Compound & Functional & Remark & Result \\
\hline
X1-La2SiO5 (10-1)/cubic CaO (100) heterojunction, lattice match 2 & r2SCAN+rVV10 with HSE06 band edges & - & valence band offset of La2SiO5 with respect to CaO -0.881 eV; conduction band offset of La2SiO5 with respect to CaO 0.0485 eV \\
cubic GaP (110)/orthorhombic MgB7 (001) heterojunction & r2SCAN+rVV10 with HSE06 band edges & - & valence band offset of GaP with respect to MgB7 0.324 eV; conduction band offset of GaP with respect to MgB7 0.384 eV \\
Fd-3m Si(111) on R-3c IrF3(0001) & r2SCAN+rVV10 with HSE06 band edges & - & valence band offset of Si with respect to IrF3 1.65 eV; conduction band offset of Si with respect to IrF3 -0.465 eV \\
rhombohedral RbTmS2 (10-14)/cubic InP (110) heterojunction & r2SCAN+rVV10 with HSE06 band edges & 4f levels left out & valence band offset of RbTmS2 with respect to InP -0.916 eV; conduction band offset of RbTmS2 with respect to InP 0.884 eV \\
cubic InP (110)/hexagonal BaAgP (10-10) heterojunction & r2SCAN+rVV10 with HSE06 band edges & - & valence band offset of InP with respect to BaAgP -1.15 eV; conduction band offset of InP with respect to BaAgP -0.500 eV \\
Pnma Ca2Sn(100) on P63mc ZnO(10-10) & r2SCAN+rVV10 with HSE06 band edges & - & valence band offset of Ca2Sn with respect to ZnO 2.82 eV; conduction band offset of Ca2Sn with respect to ZnO 0.676 eV \\
cubic La2Hf2O7 (110)/cubic YNiBi (110) heterojunction & r2SCAN+rVV10 with HSE06 band edges & - & valence band offset of La2Hf2O7 with respect to YNiBi -4.81 eV; conduction band offset of La2Hf2O7 with respect to YNiBi 0.871 eV \\
tetragonal BaS3 (100)/monoclinic SrSiO3 (10-1) heterojunction, lattice match 2 & r2SCAN+rVV10 with HSE06 band edges & - & valence band offset of BaS3 with respect to SrSiO3 2.45 eV; conduction band offset of BaS3 with respect to SrSiO3 -1.56 eV \\
hexagonal SrIn2P2 (0001)/cubic GaAs (111)A heterojunction, lattice match 2 & r2SCAN+rVV10 with HSE06 band edges & - & valence band offset of SrIn2P2 with respect to GaAs 0.336 eV; conduction band offset of SrIn2P2 with respect to GaAs 0.0326 eV \\
C2/c ZnSiO3(100) on P312 SrGeTeO6(11-20), fit 2 & r2SCAN+rVV10 with HSE06 band edges & - & valence band offset of ZnSiO3 with respect to SrGeTeO6 0.791 eV; conduction band offset of ZnSiO3 with respect to SrGeTeO6 1.09 eV \\
I41/a BaMoO4(001) on P4mm BaTiO3(100) & r2SCAN+rVV10 with HSE06 band edges & - & valence band offset of BaMoO4 with respect to BaTiO3 -1.52 eV; conduction band offset of BaMoO4 with respect to BaTiO3 0.721 eV \\
orthorhombic Sr2In2O5 (100)/rock-salt MgO (100) heterojunction & r2SCAN+rVV10 with HSE06 band edges & - & valence band offset of Sr2In2O5 with respect to MgO 2.51 eV; conduction band offset of Sr2In2O5 with respect to MgO -1.88 eV \\